cubic LaAlS3 in #221 / HSE / calculated energy gap 0.5 eV